## La2FeTe [R-3m], with the lattice vectors of La2GaTe
DFT (r2SCAN) results
D(E) averaged from about 0.2 eV below to about 0.2 eV above EF: 0.790 states/eV per atom
average Fermi velocity: 2.765 10⁵ m/s
spin polarization around the Fermi energy: -12.67 %
G_VRH: 12.06 GPa
Young's modulus E in the Hill approximation: 32.60 GPa
second-order elastic constant C11: 53.41 GPa

## C15 PuNi2
optB86b-vdW results
D(E) averaged from about 0.2 eV below to about 0.2 eV above EF: 2.252 states/eV per atom
spin polarization around the Fermi energy: 81.12 %
highest spin magnetic moment among all atomic sites: 4.878 Bohr magnetons

## RhNi2Cu5 [C2/m]
AM05 results
D(E) averaged from about 0.2 eV below to about 0.2 eV above EF: 1.133 states/eV per atom

## Li4CoN2 [Immm]
optB86b-vdW results
D(E) averaged from about 0.2 eV below to about 0.2 eV above EF: 0.549 states/eV per atom
spin polarization around the Fermi energy: 17.18 %
highest spin magnetic moment among all atomic sites: 1.526 Bohr magnetons